Q: What does r2SCAN+rVV10 give for the band of the antisymmetric Ru-C stretch of C bonded to O and Ru (one mode per cell) at the reacting site before the step O-Ru(C5H5)(CO)2* + H2O → O-Ru(OH)(CO)2* + CpH (earlier: RuCpEt(CO)2 binds at O-H and loses Et as C2H6) on hydroxylated (101) face of α-cristobalite SiO2 with 4.9 OH nm⁻² present as single silanols (1.6 nm² cell)?
A: The ⟨d⟩ of the stretching bonds is 1.862 angstrom, the bond-projected interatomic force constant in Cartesian coordinates is 12.4 eV/Å² and the relative contribution of the named vibration to the band is 65 %.